DFT results

- unimolecular decomposition IrF2Cl2⁻ → Cl + IrF2Cl⁻ in vacuum: ωB97M-V//ωB97X-D3(BJ) (remark: not checked against measurements; a ground state's spin is unsure) dissociation energy D_0 3.86 eV
- Ru(0001), with a full layer of H in fcc hollows, C atom (in C6H19N2Si, which has no bond to the surface; bonded to 3 H and Si; C-Si 1.84 Å) of reacted SiMe2(NMe2)2 (turned into C6H19N2Si (with H from the slab, with no bond to the surface)), coverage 0.99 per nm²: PBEsol ΔSCF on r²SCAN+rVV10 geometries (remark: its lab check passed, but had no case like this; other products may be lower; the hole is probably overscreened in this small cell; a charge-transfer final state, so the main line may lie higher) C 1s core-level binding energy relative to E_F (calibrated against one experimental peak) 285.55 eV
- CH3CH(CH3)OH adsorbed on Ir(111): detailed balance with unit sticking on r²SCAN+rVV10//rev-vdW-DF2 (remark: the same calculation in rev-vdW-DF2 missed its lab check on binding energies) log10(k_des/s⁻¹) at 200 °C 5.7, log10(k_des/s⁻¹) at 300 °C 7.6, log10(k_des/s⁻¹) at 400 °C 8.9
- rutile TiO2 with 2 Al for Ti and 1 O vacancy in 8 formula units, lowest arrangement found, stress-free, space group Cm, the ideal rutile cell's axes a ≤ b, single domain at 0 K and fixed strain: GGA-PBEsol (remark: the same calculation in r2SCAN+rVV10 missed its lab check; a lower form of the rutile cell exists; undoped rutile TiO2 comes out much too soft) large-signal ε_r (E ∥ c, ±1 MV/cm) 75.8, P(1 MV/cm) − P(0) along c in the stiffer sense 6.19 μC/cm2, stored energy per unit volume at 1 MV/cm applied along c in the stiffer sense 2.96 J/cm³, electric polarisation induced by a 1 MV/cm field in the more polarisable sense of the c axis 7.06 μC/cm2, energy storage density at 1 MV/cm in the softer direction along the c axis 3.53 J/cm³
- BCl3 adsorbed on amorphous SiO2 with 2.1 OSiMe3 and 2.1 OH per nm², coverage 0.69 per nm², reacted: split into BCH3Cl2 (with CH3 from the surface, unbound) and Cl (on Si), 1 B-Cl bond opened: r²SCAN+rVV10 (remark: not checked against measurements; one small patch, and a learned potential made the glass; the surface is metastable, as it has a lower form; other products may be lower) reactive adsorption energy E_ads vs. gas-phase adsorbate (more negative = stronger binding) -0.95 eV
- tetragonal (P42/nmc) HfO2 with La on 6.25% of the cation sites, Sc on 6.25% of the cation sites and compensating vacancies on 3.12% of the O sites, stress-free, one quasi-random Hf28La2Sc2O62 cell: r²SCAN+rVV10 (remark: the tetragonal cell is distorted, and is tetragonal only on average) average volume per cation 33.39 Å3
- low-density a-InGaZnO4 (ρ = 5.24 g/cm³), Zn atom (bonded to 3 O at 1.80 to 2.04 Å), defect-free, melt-quenched sample 6: r²SCAN (remark: such values missed their lab check; a learned potential made the glass; the sign means little, as η is near 1) ⁶⁷Zn C_Q -49.2 MHz, asymmetry η_Q of the quadrupole coupling tensor 0.90
- isolated neutral P–Pt diatomic system, Φ = V/V_C, with V_C the bare-nucleus Coulomb repulsion, lowest electronic state found: scalar-relativistic r²SCAN (remark: not checked against measurements; lacks spin-orbit coupling, which matters here) screening function at an interatomic distance of 1.6 Å 0.000135, screening function at an interatomic distance of 1.8 Å -0.000339, screening function at an interatomic distance of 2 Å -0.000506
- La substituting for Hf paired with an O vacancy at the 180° domain wall on (010) in polar orthorhombic (Pca2₁) HfO2, Pbca-like wall with tetragonal mode reversed and polar layers in registry, q = +1, defect pair at (0, 0, 0) and (0.25, -0.25, -0.25) in the nonpolar parent cell, 3-fold coordinated O site, one pair per 53 Å² of wall, wall motion with O passing through the cation plane: HSE06 on r²SCAN+rVV10 geometries (remark: not checked against measurements; the defect partly reverses its neighbours; the defect changes its form as the wall passes; a layer can be half reversed, so the wall's places are only nominal; the defect's form is only metastable; a lower path may be missing; a lower form on the path isn't counted; a well on the path isn't counted; uncorrected for its images' field, which can attract the wall) ΔE‡ of the domain-wall step through the defect, easier direction 1.177 eV, ΔE‡ of the domain-wall step through the defect, harder direction 1.336 eV
- the gas-phase reaction AsMe3 + NH3 → AsMe2(NH2) + CH4: ωB97M(2)//PBE0-D3(BJ) (remark: not checked against measurements; the barrier from the reactants' complex may be much higher) ΔH‡ (298 K), one step, relative to separated reactants 261.9 kJ/mol
- Si3N4(0001) (β phase, NH2: 6.0 nm⁻², NH: 6.0 nm⁻²), intact adsorbed NH, at a coverage of 0.67/nm²: r²SCAN on r²SCAN+rVV10 geometries (remark: at best metastable, as a reacted form is lower) vacuum level (VL) shift due to the adsorbate, referenced to the adsorbate-free surface 0.17 eV
- the gas-phase reaction CH2 → CH + H: PBE0-D3(BJ) bond dissociation enthalpy (BDE) at 298 K 440.2 kJ/mol, reaction entropy at a temperature of 298 K and a pressure of 1 bar 102 J/(mol K)
- Lu-substituted anatase TiO2 with 2 Lu on the Ti sublattice and 1 vacancy on the O sublattice per 16 f.u., lowest-energy configuration found, zero stress, space group P1: r²SCAN+rVV10 (remark: not checked against measurements) average distance from Lu to its bonded neighbors 2.151 angstrom, minimum Lu bond distance d_min 2.060 angstrom, ECoN(Lu) 5.7, Δr_max(Lu) from the ideal site 0.06 angstrom, average distance from Ti to its bonded neighbors 1.934 angstrom, minimum Ti bond distance d_min 1.809 angstrom
- tetragonal (P42/nmc) HfO2 with Ni on 6.25% of the cation sites and compensating vacancies on 3.12% of the O sites, stress-free, one quasi-random Hf30Ni2O62 cell: r²SCAN+rVV10 (remark: not checked against measurements; the tetragonal cell is distorted, and is tetragonal only on average) orientationally averaged ε_∞ 4.72
- single Re atom on free-standing ML 1H-MoS2 with a pair of nearest-neighbour vacant S columns: RPBE on r²SCAN+rVV10 geometries (remark: the same calculation in r2SCAN+rVV10 missed its lab check; a second code binds it more weakly) binding energy at the most stable site, relative to the free atom (positive = bound) 4.88 eV, energy at the penetration transition state, referenced to the free atom -2.75 eV
- GaF3(01-12) at its sixfold site, reaction Ga* + 3 F* + 3 SiCl4(g) → Ga vacancy + GaCl3(g) + 3 SiFCl3(g) at a top Ga atom (originally bonded to 6 F), 2.01 nm² cell: r²SCAN+rVV10 (remark: this method missed its lab check on which materials etch) overall reaction energy, normalised to the number of atoms removed 1.89 eV